- an N vacancy near the interface of SiO2 on Si3N4 (model 2), 2.2 Å into the amorphous Si3N4 from interface 2, at a site bonded to 3 Si: HISS (remark: one site in one model; a metastable level in HSE06; the same calculation in HSE06 missed its lab check) thermodynamic transition level ε(+1/0) relative to the valence band maximum of amorphous Si3N4 3.66 eV, thermodynamic transition level ε(0/-1) relative to the valence band maximum of amorphous Si3N4 3.24 eV